First-principles data

Al2TeO6 (#162) by DFT (r2SCAN) -> bulk elastic modulus 249 GPa
ZnBeTe2 (P-4m2) by DFT (r2SCAN) -> shear modulus 32 GPa, tensile modulus 81 GPa
NbRhGe (P-62m) by r²SCAN+rVV10 (remark: without scattering by electrons; metallic, and in good metals electrons carry most of the heat; the lattice part leaves out scattering by electrons, so may be too high) -> BTE-calculated LTC along the a axis at 300 K using r2SCAN 4.10 W m-1 K-1, lattice contribution to the thermal conductivity along b at 300 K (Boltzmann transport, r2SCAN meta-GGA) 4.10 W m-1 K-1, c-axis lattice thermal conductivity at 300 K from the Boltzmann transport equation with r2SCAN 5.81 W m-1 K-1, isotropic average of the lattice thermal conductivity tensor at 300 K without isotopic disorder (phonon Boltzmann equation, r2SCAN meta-GGA) 4.70 W m-1 K-1, lattice thermal conductivity along the most conductive direction at 300 K (BTE, r2SCAN) 5.81 W m-1 K-1
Zr2CuSb3 (#115) by DFT (r2SCAN) -> magnetic moment per atom 0.00 μB/atom